When the reaction Hhfac* → hfac* + H* on Ru(0001) (Hhfac: hexafluoroacetylacetone (enol), hfac: hexafluoroacetylacetonate) is calculated with RPBE//rev-vdW-DF2 (remark: not checked against measurements), the reaction energy for separately adsorbed reactants and products is -0.37 eV.